Simulation summary

We ran PBE0 on a F–N defect pair (F(O)–N(O)) in MgO (remark: F_O–N_O(+4) may not be converged) and found that its binding energy Eb ((F(O)-N(O))[4+] from F(O)[+] + N(O)[3+], positive = bound) is -0.80 eV.

When a C–Zr defect pair (C(Si)–Zr(Si)) in α-quartz SiO₂ [P3₂21] is calculated with DFT (r2SCAN), the binding energy Eb ((C(Si)-Zr(Si))[+] from C(Si)[+] + Zr(Si)[0], positive = bound) is 1.05 eV, the binding energy Eb ((C(Si)-Zr(Si))[0] from C(Si)[0] + Zr(Si)[0], positive = bound) is 0.73 eV and the binding energy Eb ((C(Si)-Zr(Si))[-] from C(Si)[0] + Zr(Si)[-], positive = bound) is 1.84 eV.

We ran DFT (r2SCAN) on the complex formed by a P-for-C substitution and a vanadium-for-Si substitution in 4H-SiC and found that its binding energy Eb ((P(C)-V(Si))[2+] from P(C)[+] + V(Si)[+], positive = bound) is 0.27 eV, its binding energy Eb ((P(C)-V(Si))[+] from P(C)[+] + V(Si)[0], positive = bound) is 0.73 eV and its binding energy Eb ((P(C)-V(Si))[0] from P(C)[+] + V(Si)[-], positive = bound) is 1.23 eV.

We ran hybrid DFT (HSE06) on a F–F defect pair (F(O)–F(O)) in wurtzite BeO and found that its binding energy Eb ((F(O)-F(O))[2+] from F(O)[+] + F(O)[+], positive = bound) is -0.72 eV, its binding energy Eb ((F(O)-F(O))[0] from F(O)[-] + F(O)[+], positive = bound) is 1.43 eV and its binding energy Eb ((F(O)-F(O))[2-] from F(O)[-] + F(O)[-], positive = bound) is 0.60 eV.

When a Nb–O defect pair (Nb(Zr)–Oᵢ) in monoclinic ZrO₂ is calculated with hybrid DFT (HSE06) (remark: Nb_Zr–O_i(-3) is lower with its parts further apart; the host may rearrange around Nb_Zr–O_i(-3)), the binding energy Eb ((Nb(Zr)-Oᵢ)[3-] from Nb(Zr)[-] + Oᵢ[2-], positive = bound) is -0.45 eV.

We ran DFT (r2SCAN) on an Au–Ge defect pair (Au(Si)–Ge(Si)) in Si and found that its binding energy Eb ((Au(Si)-Ge(Si))[+] from Au(Si)[+] + Ge(Si)[0], positive = bound) is -0.01 eV, its binding energy Eb ((Au(Si)-Ge(Si))[0] from Au(Si)[0] + Ge(Si)[0], positive = bound) is -0.04 eV and its binding energy Eb ((Au(Si)-Ge(Si))[-] from Au(Si)[-] + Ge(Si)[0], positive = bound) is -0.07 eV.

We ran hybrid DFT (HSE06) on an In–O defect pair (In(Ga)–Oᵢ) in β-Ga₂O₃ [C2/m] (remark: the host may rearrange around In_Ga–O_i(+2)) and found that its binding energy Eb (Fermi level at the host's own trapped hole's level, positive = bound) is 0.33 eV.

When an Al–Mg defect pair (Al(Ga)–Mg(Ga)) in GaN is calculated with hybrid DFT (HSE06), the binding energy Eb ((Al(Ga)-Mg(Ga))[0] from Al(Ga)[0] + Mg(Ga)[0], positive = bound) is 0.03 eV and the binding energy Eb ((Al(Ga)-Mg(Ga))[-] from Al(Ga)[0] + Mg(Ga)[-], positive = bound) is 0.03 eV.

We ran hybrid DFT (HSE06) on a F–O defect pair (F(O)–Oᵢ) in HfO₂ [Pca2₁] (remark: F_O–O_i(-1) has rearranged away from the named sites) and found that its binding energy Eb ((F(O)-Oᵢ)[-] from F(O)[+] + Oᵢ[2-], positive = bound) is 1.08 eV.

We ran hybrid DFT (HSE06) on a Cl–vacancy defect pair (Cl(Se)–Va(Zn)) in ZnSe (remark: the host may rearrange around Cl_Se–v_Zn(+1); the host may rearrange around v_Zn(+1)) and found that its binding energy Eb (EF at the VBM, positive = bound) is 0.69 eV.

We ran hybrid DFT (HSE06) on an Al–vacancy defect pair (Al(Si)–Va(O)) in Si₂N₂O [Cmc2₁] and found that its binding energy Eb ((Al(Si)-Va(O))[+] from Al(Si)[-] + Va(O)[2+], positive = bound) is 1.97 eV and its binding energy Eb ((Al(Si)-Va(O))[-] from Al(Si)[-] + Va(O)[0], positive = bound) is 0.38 eV.

When a Cl–vacancy defect pair (Cl(O)–Va(Zn)) in ZnO is calculated with DFT (r2SCAN), the binding energy Eb ((Cl(O)-Va(Zn))[+] from Cl(O)[+] + Va(Zn)[0], positive = bound) is 1.24 eV, the binding energy Eb ((Cl(O)-Va(Zn))[0] from Cl(O)[+] + Va(Zn)[-], positive = bound) is 1.57 eV and the binding energy Eb ((Cl(O)-Va(Zn))[-] from Cl(O)[+] + Va(Zn)[2-], positive = bound) is 1.87 eV.

We ran DFT (r2SCAN) on a Cl–P defect pair (Cl(Te)–P(Te)) in ZnTe and found that its binding energy Eb ((Cl(Te)-P(Te))[0] from Cl(Te)[+] + P(Te)[-], positive = bound) is 0.42 eV.

When Ca on Y's site next to a vacancy of Y in cubic Y2O3 [Ia-3] is calculated with hybrid DFT (HSE06) (remark: the host may rearrange around Ca_Y–v_Y(0)), the binding energy Eb (neutral pair from neutral constituents, positive = bound) is 0.88 eV.

When a N–Zn defect pair (N(As)–Zn(Ga)) in GaAs is calculated with hybrid DFT (HSE06), the binding energy Eb ((N(As)-Zn(Ga))[-] from N(As)[0] + Zn(Ga)[-], positive = bound) is 0.26 eV.

When a vacancy of Sn next to interstitial H in rutile SnO2 [P42/mnm] is calculated with DFT (r2SCAN) (remark: v_Sn–H_i can rearrange into a lower defect; v_Sn(-4) may not be converged; v_Sn can rearrange into a lower defect), the binding energy Eb ((Va(Sn)-Hᵢ)[3-] from Va(Sn)[4-] + Hᵢ[+], positive = bound) is 3.38 eV.